DFT results

orthorhombic NiPdPtMn (Pmmm), lattice fixed to that of MnCoPdNi / WC / magnetization M 1.10 μB/atom
hexagonal PtSi (P6₃mc) / revPBE (remark: doubtful: it includes the strain energy of another functional's geometry) / energy difference ΔE with respect to the Pnma phase 249.8 meV atom⁻¹
Ta2ZrTiO8 (Pmm2) / SCAN (remark: doubtful) / D(E) averaged from about 0.4 eV below to about 0.4 eV above E_F 0.502 states/eV per atom / spin polarization P close to the Fermi level 27.39 %
cubic SnPdAg₂ (F4̄3m) / optB88-vdW / D(E) averaged from about 0.2 eV below to about 0.2 eV above E_F 0.327 states/eV per atom / average v_F 10.13 10⁵ m/s
trigonal Cu₂AuI₃ (P3m1), +2.4% uniaxial deformation along [112̄0], cell otherwise fixed / PBE+D4 / theoretical direct band gap 0.420 eV
trigonal PtMo₂TiS₈ (P3m1), +2% biaxial strain parallel to (0001), zero out-of-plane strain / GFN1-xTB (tight binding) (remark: doubtful: it relaxed to a cell whose proportions differ from the given one's by over 8%) / D(E) averaged from about 0.4 eV below to about 0.4 eV above E_F 0.506 states/eV per atom / strain energy E_s 6.151 meV atom⁻¹ / mean in-plane stress σ_∥ (positive = tensile) 2.822 GPa
h-BN (P63/mmc), started as P63/mmc / rev-vdW-DF2 / density ρ 2.307 g cm⁻³ / nearest-neighbor distance averaged over all atoms 1.449 angstrom / length of lattice vector a 2.510 angstrom / c 6.547 angstrom / shortest B nearest-neighbor distance 1.449 angstrom [experimental value: density = 2.26 g/cm³ (hexagonal), a = 2.504, c = 6.661 Å (hexagonal (layered))]
rhombohedral Al₃Ni₃NbTi (R3m) / PET-OMat-S (machine-learned potential) / formation enthalpy -0.43 eV per atom